Computed values

| formula | symmetry | theory | remark | formation enthalpy [eV atom⁻¹] |
|---|---|---|---|---|
| La3ZnIn2 | P-3m1 | N12 | doubtful: it includes the strain energy of another functional's geometry | -0.4 |
| cubic ordered Ta$_{0.375}$Nb$_{0.625}$ | No. 229 | LDA | doubtful: it includes the strain energy of another functional's geometry | 0.0 |
| orthorhombic Pd$_3$Pt$_9$Al$_4$ | No. 38 | PET-OMat-S (machine-learned potential) | - | -0.7 |
| orthorhombic VPd$_6$Cu$_5$ | No. 65 | HSE06 | doubtful: it includes the strain energy of another functional's geometry | -0.2 |